Calculated properties

Nb3AsSe3 [P63/m], Sb substituting for As, 1 in 4 by DFT-PBEsol -> D(E) averaged from about 0.4 eV below to about 0.4 eV above E_F 0.449 states/eV per atom
Ti3Ru [Cmcm] by optB86b-vdW -> D(E) averaged from about 0.4 eV below to about 0.4 eV above E_F 1.069 states/eV per atom